First-principles data

formula, space group, system, theory, remark, result
alpha-Al2O3, R-3c, "nearest-neighbor H_i–C_Al pair, in its lowest form at each charge", DFT (r2SCAN), not checked against measurements, "relaxation volume of the defect with charge 0 1.9 Å³; formation energy sensitivity to equibiaxial tensile strain in the (001) plane for the defect with charge 0, ∂E_form/∂ε 144 meV/%; strain coefficient of the formation energy for uniaxial stress along [100], tension positive, charge state q = 0 51 meV/%"
4H-SiC, P6_3mc, "nearest-neighbor V_Si–B_Si pair, in its lowest form at each charge", hybrid DFT (HSE06), the spin is unsure; not checked against measurements, "charge-state -1 relaxation volume, Fermi level pinned to the valence band edge -2.8 Å³; ΔV_rel (q = -1, E_F = E_C) -3.2 Å³; change in formation energy per unit tensile biaxial strain in the (001) plane for charge state -1 with the Fermi level at the valence band maximum 98 meV/%; dE_f/dε for uniaxial stress ∥ [100] (ε > 0 in tension, q = -1, E_F = E_VBM, min. over orientations) 0 meV/%; max. dE_f/dε over orientations (uniaxial stress ∥ [100], tensile ε > 0, q = -1, E_F = E_VBM) 65 meV/%"
HfO2, Pca21, "La on Hf's site next to N on O's site, in its lowest form at each charge", DD-r²SCAN, not checked against measurements, "charge-state +2 relaxation volume, Fermi level pinned to the valence band edge 15.3 Å³; ΔV_rel (q = +2, E_F = E_C) 19.0 Å³; change in formation energy per unit tensile biaxial strain in the (001) plane for charge state +2 with the Fermi level at the valence band maximum -214 meV/%; strain coefficient of the formation energy for uniaxial stress along [100], tension positive, charge state q = +2, E_F = VBM -125 meV/%"
low quartz (SiO2), -, "nearest-neighbor Mg_Si–Ga_Si pair, in its lowest form at each charge", DFT (r2SCAN), not checked against measurements, relaxation volume of the defect with charge 0 9.8 Å³